DFT results

formula, system, theory, remark, result
"a-SiO2 (normal density, bond-switching model)", "reaction Si-O + HF → Si-F + H-O of one molecule with one Si-O bond, single typical site: bond length 1.62 Å, Si under attack with 4 O neighbors, departing O with 2 Si neighbors and a bond angle of 157°", rev-vdW-DF2 on r2SCAN+rVV10 geometries, "barely checked against measurements; the glass is a bond-switching model; probably about 0.2 eV too low, to judge by coupled cluster on molecules", ΔE‡ (relative to the separated gas molecule and glass) 1.23 eV; reaction barrier measured from the molecule's most stable state beside the bond 1.48 eV
non-crystalline Si3N4 with 4.3 surface NH2 and 4.3 surface NH per square nanometer, "reaction Ru(dmbd)(CO)3 → Ru(dmbd)(CO)2* + CO (Ru(dmbd)(CO)3 = tricarbonyl(2,3-dimethylbutadiene)ruthenium) at a full inhibitor layer of acetic acid (bound by AcOH + NH2* → C2H3O2* + NH3; 4.3 per nm²), 1.16 nm² supercell", r2SCAN+rVV10, not checked against measurements; a spectator ligand has slipped on or left its metal; its edge-sharing tetrahedra may be unusually reactive; one patch of a glass that a learned potential made; the slab has a lower form, "ΔE‡ relative to the separated reactants 2.01 eV; ΔE‡ (from the adsorbed state) 2.74 eV; ETS(inhibited) − ETS(uninhibited), each at its best site 1.01 eV; adsorbed-product state energy with respect to the isolated reactants 1.90 eV"
Al2O3 in the amorphous state, "reaction Al-O + H2O → Al-OH + H-O of one molecule with one Al-O bond, single typical site: bond length 1.78 Å, Al under attack with 5 O neighbors, departing O with 3 Al neighbors and angles to the bond of 129° and 136°", r2SCAN+rVV10, "barely checked against measurements; a learned potential made the glass; other bonds change too; probably about 0.2 eV too low, to judge by coupled cluster on molecules; the search is unsure in glasses with a metal; the attacked bond doesn't fully break; a higher saddle may lie on the way", ΔE‡ (relative to the separated gas molecule and glass) 1.57 eV
bare Ru(0001), "reaction AlMe3 → AlMe2* + Me* (AlMe3 = trimethylaluminium) at a full inhibitor layer of bis(dimethylamino)dimethylsilane (bound by SiMe2(NMe2)2 → SiC6H17N2* + ½ H2; 1.9 per nm²), less one molecule per cell,, 1.57 nm² cell", rev-vdW-DF2//r2SCAN+rVV10, not checked against measurements; an unconfirmed saddle, ΔE‡ relative to the separated reactants -1.90 eV
bare tungsten(110), "reaction MoOCl4 → MoOCl3* + Cl* at a full inhibitor layer of acetic acid (bound by AcOH → C2H3O2* + ½ H2; 7.4 per nm²), 1.48 nm² supercell", optB88-vdW//r2SCAN+rVV10, "not checked against measurements; the inhibitors move aside, over an unknown barrier; the top may be a constrained point on the way into the layer", ΔE‡ relative to the separated reactants 0.63 eV
bare molybdenum(110), "reaction MoO2(acac)2 → MoO(acac)2* + O* (MoO2(acac)2 = bis(acetylacetonato)dioxomolybdenum), 1.54 nm² supercell", RPBE//r2SCAN+rVV10, r2SCAN+rVV10 missed its lab check on barriers; a higher saddle may lie on the way; a lower path may exist; an unconfirmed saddle; other bonds change too, ΔE‡ relative to the separated reactants -2.29 eV; largest barrier from a minimum on the path itself 0.01 eV
clean (100) surface of TiN, "reaction MoO2Cl2 → MoO2Cl* + Cl* at a full inhibitor layer of bis(dimethylamino)dimethylsilane (bound by SiMe2(NMe2)2 → SiC4H12N* + C2H6N*; 1.1 per nm²), less one molecule per cell,, 1.78 nm² supercell", optB88-vdW//r2SCAN+rVV10, not checked against measurements; its electronic state is in doubt, "ΔE‡ relative to the separated reactants -3.86 eV; ΔE‡ (from the adsorbed state) 0.80 eV; ETS(inhibited) − ETS(uninhibited), each at its best site -0.38 eV; adsorbed-product state energy with respect to the isolated reactants -4.10 eV"
amorphous TiO2 with 4.1 OH per 100 Å² of surface, "reaction [C5H7O2]* + MoO2Cl2 → Cl* + [C5H7O2]MoO2Cl* at a full inhibitor layer of acetylacetone (enol) (bound by Hacac + OH* → C5H7O2* + H2O; 2.0 per nm²), less one molecule per cell,, 1.46 nm² supercell", rev-vdW-DF2//r2SCAN+rVV10, not checked against measurements; one patch of a glass that a learned potential made, ΔE‡ relative to the separated reactants 0.23 eV; ΔE‡ (from the adsorbed state) 1.11 eV; adsorbed-product state energy with respect to the isolated reactants -0.59 eV